| Formula | Symmetry | Theory | Result |
|---|---|---|---|
| manganese molybdenum silicide Mn2MoSi | Fm-3m | r2SCAN | crystallographic density Dx 8.21 g/cm3; formation energy ΔEcp relative to the most competing phases 176 meV/atom; atomization energy per atom 4.31 eV/atom; electronic DOS g(EF) 0.40 per eV per atom |
| Cu2TaO3 | P-31m | r2SCAN | crystallographic density Dx 7.37 g/cm3; formation energy ΔEcp relative to the most competing phases 267 meV/atom; atomization energy per atom 5.71 eV/atom; electronic DOS g(EF) 0.25 per eV per atom |
| CrRuSbO7 | P-1 | r2SCAN+U+rVV10 | crystallographic density Dx 5.68 g/cm3; formation energy ΔEcp relative to the most competing phases 85 meV/atom; electronic DOS g(EF) 0.05 per eV per atom |
| Al2ZrO5 | Cmcm | r2SCAN | crystallographic density Dx 4.91 g/cm3; formation energy ΔEcp relative to the most competing phases 213 meV/atom; atomization energy per atom 6.64 eV/atom |